DFT results

| crystal | symmetry | system | functional | remark | result |
|---|---|---|---|---|---|
| Fe1 I2 | P-3m1 | 2D sheet, 1L | rev-vdW-DF2 | not the ground state | electronic density of states near the Fermi level (within about 0.2 eV) 1.105 states/eV per atom; spin polarization near the Fermi level -96.78 %; largest single-site spin moment (m_max) 3.362 μB |
| Co1 Fe1 | - | (001) thin film, ~8 Å slab cut parallel to {110} of the cubic parent structure, with Cu occupying the outermost Fe sites | GGA-PBEsol | - | electronic density of states near the Fermi level (within about 0.2 eV) 0.795 states/eV per atom; spin polarization near the Fermi level -53.49 %; largest single-site spin moment (m_max) 2.550 μB |
| 4H-Ag(0001) | P6_3/mmc | 7.3 Å thick layer | SCC-DFTB (tight binding) | - | electronic density of states near the Fermi level (within about 0.2 eV) 0.369 states/eV per atom |
| full-Heusler Ni2MnSn(110) | - | 6.3 Å thick layer | GGA-PBEsol | - | electronic density of states near the Fermi level (within about 0.2 eV) 0.587 states/eV per atom; spin polarization near the Fermi level -17.54 %; largest single-site spin moment (m_max) 3.774 μB |
| Ge4 Mo1 V1(010) | P2_1/m | 5.2 Å thick layer | GGA-PBE | - | electronic density of states near the Fermi level (within about 0.2 eV) 0.951 states/eV per atom |
| Al2 Cu1 Ni1(110) | P4/mmm | 6.1 Å thick layer | WC | - | electronic density of states near the Fermi level (within about 0.2 eV) 0.410 states/eV per atom |
| Th2Al | I4/mcm | (101) surface, 4.5 Å film | r2SCAN+SOC | - | electronic density of states near the Fermi level (within about 0.2 eV) 1.513 states/eV per atom |
| Ni1 Si2 | - | (111) thin film, ~9 Å thick, outermost Si replaced by Mo | GGA-PBE | - | electronic density of states near the Fermi level (within about 0.2 eV) 0.619 states/eV per atom; spin polarization near the Fermi level 81.93 %; largest single-site spin moment (m_max) 1.410 μB |
| Y2AlSi2 | Immm | - | revPBE | - | electronic density of states near the Fermi level (within about 0.2 eV) 0.483 states/eV per atom |
| N2 Ti1 Zr1(11-20) | R-3m | 4.7 Å thick layer | r²SCAN | - | electronic density of states near the Fermi level (within about 0.2 eV) 0.492 states/eV per atom |
| Mn3 O8 V1 | R-3m | 2D sheet, 2L | PBE+D3(BJ) | - | electronic density of states near the Fermi level (within about 0.2 eV) 0.291 states/eV per atom; spin polarization near the Fermi level 63.68 %; largest single-site spin moment (m_max) 2.885 μB |
| Al1 Au2 | - | (001) thin film, ~9 Å thick, outermost Au replaced by Hg | GGA-PBEsol | - | electronic density of states near the Fermi level (within about 0.2 eV) 0.384 states/eV per atom |
| PtPdSi | F-43m | - | GGA-PBE | - | electronic density of states near the Fermi level (within about 0.2 eV) 0.479 states/eV per atom; average Fermi velocity 6.195 10⁵ m/s |
| S1 Se1(001) | P4/mmm | 8.2 Å thick layer | PW91 | - | electronic density of states near the Fermi level (within about 0.2 eV) 0.553 states/eV per atom |
| Ag1 Au1(11-20) | P-6m2 | 7.2 Å thick layer | GGA-PBE | doubtful | electronic density of states near the Fermi level (within about 0.2 eV) 0.337 states/eV per atom |
| beta-Sn(110) | - | 8.2 Å thick layer | LDA | doubtful | electronic density of states near the Fermi level (within about 0.2 eV) 0.671 states/eV per atom |